Calculated properties

When gaseous nPrSH (name: 1-propanethiol) is calculated with ωB97M-V//ωB97X-D3(BJ) (remark: not checked against measurements; spin-contaminated; the ion is at best metastable), the anion vertical detachment energy (the anion is in loosely held pieces) is 2.44 eV.